{"formula": "Sc₂ZnAl₃", "sg": "R3̄m, rhombohedral", "case": "-0.75% biaxial strain in the (0001) plane", "xc": "PET-OMat-S (machine-learned potential)", "energy relative to the unstrained structure [meV per atom]": 1.211, "average in-plane stress (tensile positive) [GPa]": -1.467}
{"formula": "Fr₂LuAgBr₆", "sg": "Fm3̄m, cubic", "case": "-0.75% uniaxial strain along [110]", "xc": "TASK", "calculated direct gap E_g,dir [eV]": 5.074}
{"formula": "TiNbAl", "sg": "P6₃/mmc, hexagonal", "xc": "HSE06", "remark": "without LO-TO splitting", "highest-frequency Γ mode without LO–TO splitting [cm^-1]": 367}
{"formula": "Na₂AsInTe₄", "sg": "P2/m, monoclinic", "xc": "PBEsol", "remark": "without LO-TO splitting", "highest-frequency Γ mode without LO–TO splitting [cm^-1]": 186}
{"formula": "LiO8", "sg": "C2", "case": "-2.4% biaxial strain in the (001) plane, other dimensions held", "xc": "HSE06", "remark": "doubtful: the k-mesh, or the interpolation on it, may be too coarse", "density of electronic states g(E) within roughly 0.2 eV on either side of the Fermi level [states/eV per atom]": 0.181}
{"formula": "Ga₂O₃", "sg": "P6₃/mmc, hexagonal", "xc": "PBEsol+D3(BJ)", "remark": "doubtful: it includes the strain energy of another functional's geometry", "energy relative to the C2/m phase [meV per atom]": 46.67}
{"formula": "Cs₂SnF₆", "sg": "P3̄m1, trigonal", "xc": "revPBE0+SOC", "calculated energy gap [eV]": 8.7}
{"formula": "AlPS₄", "sg": "I4̄, tetragonal", "case": "-3% biaxial strain in the (001) plane, other dimensions held", "xc": "PBEsol", "calculated energy gap [eV]": 1.9}
{"formula": "PbZnSe2", "sg": "Cm", "xc": "r2SCAN", "volume per atom [Å3/atom]": 29}
{"formula": "4H-SnS₂", "case": "at 4 GPa", "xc": "PET-OMAD-S+D3(BJ) (machine-learned potential)", "volume per atom [Å3/atom]": 20}
{"formula": "β-Si₃N₄", "sg": "P6₃/m, hexagonal", "case": "+2.25% shear strain between [0001] and [11-20]", "xc": "r2SCAN+D4", "energy relative to the unstrained structure [meV per atom]": 1.794, "shearing stress [GPa]": 2.458}
{"formula": "Al₆As₅Sb", "sg": "C222, orthorhombic", "case": "at 1 GPa", "xc": "PBEsol", "min. optical phonon freq. at Γ (imag. as negative) [cm^-1]": 73.14, "average κ_L at 300 K [W/m·K]": 37.02, "Tr(κ_L)/3 at 300 K with zero isotopic mass variance [W/m·K]": 37.33}
{"formula": "CsSbTe2", "sg": "R-3m", "xc": "PBEsol on HSE06 bands + SOC", "isotropically averaged electron mobility μ_e at 300 K [cm²/(V s)]": 200.4, "electron mobility perpendicular to the c axis at 300 K [cm²/(V s)]": 273.5, "c-axis component of the electron mobility tensor at 300 K [cm²/(V s)]": 54.09, "μ_p at 300 K (isotropic average) [cm²/(V s)]": 10.35, "basal-plane hole mobility at 300 K [cm²/(V s)]": 13.80, "μ_h (∥ c, 300 K) [cm²/(V s)]": 3.442}
{"formula": "ScNi₄Ga", "sg": "F4̄3m, cubic", "xc": "LDA", "density of electronic states g(E) within roughly 0.2 eV on either side of the Fermi level [states/eV per atom]": 0.717}
{"formula": "MgV₂S₆", "sg": "C2/m, monoclinic", "xc": "PBEsol", "bulk modulus K [GPa]": 31}
{"formula": "PdNiCl₆", "sg": "R3̄, rhombohedral", "xc": "mBEEF", "remark": "not the ground state", "harmonic average of the effective mass of holes over crystal directions [m0]": 2.640, "maximum spin magnetic moment on a single atom [Bohr magnetons]": 1.506}
{"formula": "stannite-type Cu₂ZnGeSe₄", "case": "-2.4% uniaxial strain along [100]", "xc": "r2SCAN", "remark": "without LO-TO splitting", "highest-frequency Γ mode without LO–TO splitting [cm^-1]": 267}
{"formula": "RbCa₂Cl₅", "sg": "Immm, orthorhombic", "case": "+2.4% shear strain between [010] and [100]", "xc": "HSE06", "⟨d_NN⟩ [Å]": 2.862, "shortest Ca–neighbor distance in the first coordination shell [Å]": 2.711, "d_max from Ca to its first coordination shell [Å]": 2.882}
{"formula": "kesterite-type Cu₂ZnGeTe₄", "case": "-0.5% biaxial strain in the (110) plane", "xc": "BEEF-vdW", "volume per atom [Å3/atom]": 29}
{"formula": "Ti₈CuRuRh₂", "sg": "I4/mmm, tetragonal", "xc": "PBEsol", "bulk modulus K [GPa]": 168}
{"formula": "Mg2SiGeSb4", "sg": "I-4", "xc": "AM05", "calculated energy gap [eV]": 0.6}
{"formula": "Al₂Sn₄O₁₁", "sg": "P1̄, triclinic", "xc": "r2SCAN+D3(BJ)", "Hill shear modulus [GPa]": 70.89, "VRH-averaged elastic modulus E [GPa]": 184.8, "highest Γ-point phonon frequency of the simulation cell [cm^-1]": 1026, "Poisson's ratio (Voigt–Reuss–Hill average)": 0.303}
{"formula": "MgTiRuIr", "sg": "F4̄3m, cubic", "case": "+2% biaxial strain in the (111) plane", "xc": "HSE06", "remark": "without LO-TO splitting", "highest-frequency Γ mode without LO–TO splitting [cm^-1]": 359}
{"formula": "CsRbLiBi", "sg": "P2₁/m, monoclinic", "xc": "r2SCAN+D3(BJ)-ATM", "remark": "doubtful", "⟨ε_∞⟩": 6.201, "directionally averaged long-wavelength refractive index": 2.490}